Calculated properties

| Formula | Symmetry | Case | Theory | Remark | Result |
|---|---|---|---|---|---|
| reaction Ti(N(CH3)2)2Cl2* + SiCl3* → Ti(N(CH3)2)2Cl* + SiCl4* on Si/Ti-terminated Ti5Si3(0001) | - | - | optB88-vdW//rev-vdW-DF2 | this method puts whole depositions too far uphill; the program warned about an electronic state | reaction energy with each species adsorbed separately 1.11 eV |
| amorphous HfO2 with fluorine, reconstructed | - | recoil ejection of F from the surface, F atom 1.66 Å below the topmost atom, with 2 F-Hf bonds to the surface, 10.02 eV recoil along the outward surface normal, 1.19 nm² cell, 0 K, single trajectory | r2SCAN molecular dynamics | a learned potential made the glass | peak restoring force on F 4.32 eV/Å; upward displacement of the F atom at maximum force 0.98 Å; polar emission angle as the F comes clear of the surface 9 deg; in-plane kinetic energy of F on leaving the surface 0.04 eV; lattice kinetic energy as the departing F atom clears the slab 0.97 eV; largest displacement of any substrate atom when the fluorine atom breaks free of the surface 1.06 Å |
| AlSb (F-43m) with O on 3.12% of the Sb sites (5.4×10²⁰ cm⁻³) | - | periodic array of neutral dopants, at the undoped r2SCAN+rVV10 lattice, site symmetry 3m, no spin-orbit coupling | LAK on r2SCAN geometries | not checked against measurements | calculated mean energy of the second-lowest majority-spin impurity band in the gap above the valence band edge 1.50 eV; calculated E − E_V at the bottom of the second-lowest majority-spin in-gap impurity band 1.30 eV; calculated upper edge of the second-lowest majority-channel impurity band within the gap, above the valence-band edge 1.65 eV; band filling of the second-lowest majority-channel impurity band inside the gap 0.0 %; second-lowest majority-spin in-gap impurity-band weight on O 4 %; site-projected weight on the neighbors of O (second in-gap impurity band from the bottom, majority spin) 28 % |
| amorphous In-Zn-O with In:Zn = 1:5 | - | O atom (bonded to 1 In and 3 Zn; 3.63 Å from the defect) at interstitial H (charge -1; as a hydroxyl; nearest metals Zn at 2.4 Å, Zn at 2.4 Å, Zn at 2.5 Å, Zn at 2.6 Å and Zn at 2.6 Å) | r2SCAN | such values missed their lab check; a learned potential made the glass; it may ionize in a larger cell; metals trap two of the electrons, and in HSE06 such forms are almost never as stable as charge +1; includes a lasting rearrangement of the glass | NQCC C_Q for ¹⁷O -2.36 MHz; η_Q 0.45 |
| indium gallium zinc oxide (InGaZnO4) | - | primary O recoil, layered, ordered Ga/Zn sites, lattice constants b < a < c, 3 In + 1 Zn neighbours, 182 atoms, T = 0 K, PKA direction ≈3° from [100], 60° from the nearest bond direction, impact parameter 0.9 Å on the In atom 3.9 Å along the path, single run with E_PKA = 14.3 eV | PBEsol on r2SCAN geometries | not checked against measurements; may depend on the k-points and the cell's size | excess potential energy ΔE_pot over the pristine lattice at the trajectory's highest-energy snapshot 9.67 eV |
| monoclinic ZrO2 | P21/c | Pt on Zr's site, net spin 1 μB at charge -1 and 0 μB at charge -2, in a metastable form at charge -2 | HISS + one-dimensional multiphonon theory with HSE06 coupling | one charge is never the lowest (negative U); depends on where the coupling is taken; such values missed their lab check badly, and real capture can be far faster | electron capture cross-section σ_n at room temperature via direct multiphonon emission, defect charge q = -1 before capture 9.7e-18 cm² |
| amorphous Ga-Zn-O with Ga:Zn = 1:5 | - | Zn atom (bonded to 3 O; to 4 O without the defect; 1.78 Å from the defect) at an O vacancy (charge 0; the missing O was bonded to 1 Ga and 2 Zn; nearest metals Ga at 1.5 Å, Zn at 1.5 Å, Zn at 1.8 Å, Ga at 3.1 Å and Zn at 3.2 Å) | r2SCAN | not checked against measurements; a learned potential made the glass; with the core hole its sign may differ | Zn 1s binding energy shift in the initial-state approximation, relative to the Zn mean in the pristine film 0.68 eV; initial-state Zn 1s core-level binding energy shift relative to the same atom in the defect-free structure 1.00 eV |
| a-InGaZnO (In:Ga:Zn = 1:1:2) | - | Zn atom (bonded to 4 O; 2.92 Å from the defect) at interstitial H (charge -1; as a hydroxyl; nearest metals Zn at 2.4 Å, Zn at 2.5 Å, Zn at 2.5 Å, Ga at 2.5 Å and Zn at 2.9 Å) | r2SCAN | such values missed their lab check; a learned potential made the glass; it may ionize in a larger cell; metals trap two of the electrons, and in HSE06 such forms are almost never as stable as charge +1 | ⁶⁷Zn NMR quadrupolar coupling parameter C_Q -8.4 MHz; η_Q 0.83 |
| gas-phase abstraction Rh(C2H4)2(acac) + O → Rh(CH3C(O)CHC(CH2)O)(C2H4)2 + OH | - | acac: acetylacetonate | ωB97M-V//ωB97X-D3(BJ) | this method missed its lab check on transition metals' reaction enthalpies | ΔH_rxn at 298 K -34.0 kJ/mol; Gibbs free energy of the products relative to the reactants at 100 °C and 1 bar -43.5 kJ/mol; Gibbs free energy of the products relative to the reactants at 200 °C and 1 bar -46.6 kJ/mol; Gibbs free energy of the products relative to the reactants at 300 °C and 1 bar -49.8 kJ/mol; Gibbs free energy of the products relative to the reactants at 400 °C and 1 bar -53.2 kJ/mol |
| a-InGaZnO (In:Ga:Zn = 1:3:6) | - | In atom (neighbours O at 2.12, 2.17, 2.19 and 2.52 Å; nearest metal Zn at 3.09 Å; 2.81 Å from the defect) with the most spin in its sphere at an O vacancy holding one H (charge 0; as H on metal; the missing O was bonded to 1 In, 1 Ga and 2 Zn; nearest metals Ga at 1.9 Å, Zn at 2.0 Å, Zn at 2.3 Å, In at 2.8 Å and Ga at 3.6 Å) | LAK on r2SCAN geometries | a learned potential made the glass; it may ionize in a larger cell; this form is never the stable one in HSE06 | atomic s spin population ρ_s in the PAW sphere 0.198 electrons; p-orbital spin population in the atom's PAW sphere 0.069 electrons; net spin of d character in the atom's projector augmented-wave sphere -0.007 electrons |
| bilayer of α-In2Se3-type Al2Te3 (fourfold side up) on α-In2Se3-type Al2Te3 (fourfold side down) midway between AbBcA BcAaB and AbBcA CaBbC stacking | - | sites labeled bottom to top, uppercase for anions and lowercase for cations | rev-vdW-DF2 | not checked against measurements; sensitive to the choice of valence shells | E − E(AbBcA BcAaB) 30.08 meV per unit cell; distance from the top atomic plane of the lower layer to the bottom atomic plane of the upper layer 3.523 Å |
| the reactant complex of the gas-phase protolysis Mo(OH)2F4 + H2O → Mo(OH)3F3 + HF | - | singlet | ωB97M-V//ωB97X-D3(BJ) | not checked against measurements | enthalpy relative to the separated reactants at 298 K -46.1 kJ/mol |
| amorphous In-Ga-Zn oxide (In:Ga:Zn = 2:1:1) | - | Ga atom (bonded to 5 O; 2.67 Å from the defect) at interstitial H (charge -1; as a hydroxyl; nearest metals Zn at 2.6 Å, Ga at 2.7 Å, In at 2.7 Å, In at 2.7 Å and Zn at 3.1 Å) | LAK on r2SCAN geometries | such values missed their lab check; a learned potential made the glass; it may ionize in a larger cell; metals trap two of the electrons, and in HSE06 such forms are almost never as stable as charge +1 | C_Q(⁷¹Ga) 14.7 MHz |
| elemental silicon (Si) | - | substitutional Ge paired with substitutional Au, charge 0, spin 3/2, about C3v symmetry, nucleus: Si with 3 Si at 2.34 Å and 1 Au at 2.42 Å, 2.42 Å from the atom with the most spin, mean of 3 alike | HSE06 | the ground state is unsure; the isotropic part lacks core polarization | eigenvalue of A(²⁹Si) closest to zero -22.7 MHz; middle principal silicon-29 HFC value by magnitude -22.8 MHz; largest-magnitude principal component of A(²⁹Si) -57.2 MHz |
| a-InGaZnO (In:Ga:Zn = 2:3:1) | - | In atom (bonded to 6 O; 3.65 Å from the defect) at interstitial H (charge -1; as a hydroxyl; nearest metals Ga at 2.3 Å, Ga at 2.3 Å, Ga at 2.7 Å, In at 2.8 Å and In at 2.9 Å) | HSE06 on r2SCAN geometries | such values missed their lab check, which had only other elements; a learned potential made the glass; metals trap two of the electrons, and in HSE06 such forms are almost never as stable as charge +1 | ¹¹⁵In nuclear quadrupole coupling constant (C_Q) 200 MHz |
| amorphous Si4O5N2 | - | reaction Si-O + HCl → Si-Cl + H-O of one molecule with one Si-O bond, at one 1.61 Å bond picked as typical, with the attacked Si bonded to 2 O and 2 N, and the leaving O to 2 Si at an angle of 167° to the bond, in the product | r2SCAN+rVV10 | a learned potential made the glass | leaving-group distance d(Si–O_lg) at the attacked Si 2.45 Å; Si–Cl_mol distance at the attacked Si 2.03 Å; separation between the incoming molecule's Cl and the transferred H 4.06 Å; distance d(O–H) between the leaving and transferred atoms 0.97 Å |
| copper (Cu) | Fm-3m | randomly distributed substitutional I on Cu sites, c = 5.8/100 per lattice site | r2SCAN on PBEsol geometries | the lattice partly rebuilt itself on relaxing; a cell changed shape, which a film might not allow; not fully relaxed | rough proportion of the projected density of states (PDOS) at the Fermi energy due to copper 95 %; rough proportion of the projected density of states (PDOS) at the Fermi energy due to iodine 5 % |
| a shorted capacitor of tetragonal (P4mm) PbZr0.5Ti0.5O3 (001) between Co-ended CoAl(001) electrodes | - | 16 cation planes thick, ending in (Zr,Ti)O2 below and PbO above, ordered alloy, CsCl-type CoAl strained to fit the film, abrupt single-domain model | spin-polarized r2SCAN+rVV10 on geometries relaxed without spin | not checked against measurements; an energy is sensitive to spin | E_up − E_down per unit area 0.27 J m⁻² |
| SiH2CH3 adsorbed on Si-terminated NiSi2(111) precovered with 5.2 CH2CHCH2 per nm² | - | 1.15 nm² cell | r2SCAN+rVV10//rev-vdW-DF2 | the same calculation in rev-vdW-DF2 missed its lab check on clean surfaces; the surface itself rearranges; the layer has a lower arrangement that the search missed; the search may have missed a lower arrangement of the layer | formation energy w.r.t. CH4(g) + SiH4(g) + H2(g) -0.04 eV; adsorption energy relative to that on the clean surface (positive = destabilized) 0.54 eV |
| beta-Ga2O3 | C2/m | C on O's site next to Sn on Ga's site, charge +1, on the O site with 3 Ga at 1.84 to 1.94 Å and the Ga site with 6 O at 1.94 to 2.07 Å, atom: Ga with 3 O at 1.85 to 1.89 Å and 1 C at 1.94 Å, 1.9 Å from the defect | r2SCAN ΔSCF | such values missed their lab check, which had only other elements | Ga 2p core-level shift relative to the same site in the perfect crystal -0.15 eV; Ga 2p core-level binding energy shift relative to the average over Ga sites in the perfect crystal -0.10 eV; initial-state contribution to the Ga 2p core-level shift relative to the same site in the perfect crystal 0.12 eV; final-state term of the Ga 2p CLS (referenced to the equivalent site in the defect-free bulk) -0.27 eV |
| gaseous CH2FCH2 | - | name: 2-fluoroethyl radical | G0W0@ωB97X-D3(BJ)//ωB97X-D3(BJ) | not checked against measurements | binding energy of occupied level 7, counted from the highest, with levels of like energy grouped 17.1 eV; binding energy of occupied level 8, counted from the highest, with levels of like energy grouped 17.5 eV; binding energy of occupied level 9, counted from the highest, with levels of like energy grouped 17.5 eV; binding energy of occupied level 10, counted from the highest, with levels of like energy grouped 20.6 eV; binding energy of occupied level 11, counted from the highest, with levels of like energy grouped 21.2 eV; binding energy of occupied level 12, counted from the highest, with levels of like energy grouped 24.5 eV |
| O monovacancy near the interface of HfO2-capped, Ga-terminated GaAs(001) | - | 3.5 Å into the amorphous HfO2 from interface 2, the lower cation-terminated (001) face of GaAs against HfO2, at a site bonded to 2 Hf, Fermi level at the VBM of GaAs, against O2 molecules | HSE06 | one site in one model; includes a wider rearrangement of the stack; the defect moves or rebonds away from this site; a lower structure may be missing; not checked against measurements | E_form(q = +2) 1.74 eV |
| Ti2CN | I41/amd | Ca migration by the vacancy mechanism, an ordered alloy, on Ti's site, paired with a vacancy of Ti | r2SCAN | - | Bader charge of Ca in the lowest-energy configuration 1.28 e; magnetic moment of Ca in the lowest-energy state 0 μB; relaxation volume Ω_rel of the lowest-energy state 6.2 Å³; d_min(Ca-N) in the lowest-energy configuration 2.23 Å; d_min(Ca-C) in the lowest-energy configuration 2.26 Å |
| breaking of the Si-C bond by H2O attack on Si(OH)3-CH3 (a molecular model of low-k organosilicate) in aqueous media | - | 1 M etchant, no further explicit water, direct path not via an adduct | DLPNO-CCSD(T)/CBS//B3LYP-D4 plus ωB97M-V/SMD solvation | this method missed its lab check; the change with temperature is unreliable | base-10 logarithm of the per-bond Eyring rate (s⁻¹) in neat water at 80 °C -20.6; base-10 logarithm of the per-bond Eyring rate (s⁻¹) in neat water at 160 °C -15.4 |